ordered Mg2Si0.5Ge0.5 in P4/mmm, no. 123 by HSE06 (remark: doubtful: it includes the strain energy of another functional's geometry) => E_mix (ref. Mg2Si and Mg2Ge, both Fm-3m) 0.061 meV atom⁻¹